Simulation summary

## TbNiGe3(1 3 1) (space group No. 65)
RPBE results
DFT-RPBE adsorption energy E$_{ads}$ of C: 3.17 eV

## C$_{4}$NSc$_{8}$ (space group C2/m, #12)
DFT-r2SCAN results
magnetic moment: 0.09 μB/atom

## F$_{48}$Ge$_{7}$Pb$_{8}$V (space group P$\bar{1}$, #2)
DFT-r2SCAN results
bulk elastic modulus: 19 GPa

## OPd$_{2}$Zr$_{4}$ (space group Fd$\bar{3}$m, #227)
r2SCAN+rVV10 results
crystallographic density D$_{x}$: 8.15 g/cm^3
decomposition energy (negative if stable): 2 meV atom⁻¹
E$_{coh}$: 6.36 eV atom⁻¹
DOS at E$_{F}$: 0.89 per eV per atom

## Bi$_{4}$Cu$_{3}$La$_{3}$ (space group I$\bar{4}$3d, #220), $\mathrm{Cu_{i}}$
the study of a defect (r2SCAN+rVV10, against HSE06's band edges) results
defect formation energy at mid-gap under the most favorable growth conditions: 1.40 eV
interstitial formation energy at mid-gap (elemental reference): 1.40 eV

## β-MgMoO$_{4}$ (space group C2/m, #12), $\mathrm{S_{i}}$
r2SCAN, against HSE06's band edges results
depth of the donor charge transition level from the CBM: 2.69 eV
acceptor ionisation energy (E$_{A}$ − E$_{V}$): 3.73 eV
deepest defect transition level, from the nearer of the VBM and CBM: 2.50 eV

## (21$\bar{3}$1)-oriented Al$_{3}$FeLu$_{2}$ surface (space group R$\bar{3}$m, #166)
DFT-r2SCAN results
work function φ: 3.57 eV

## (131)-oriented MoZn$_{5}$ surface (space group Cmmm, #65)
DFT-r2SCAN results
work function φ: 4.53 eV